crystal & case & functional & ionization energy [eV] \\
\hline
SiC & P substituting for Si in a sheet, 4.17% P & HISS & 3.43 \\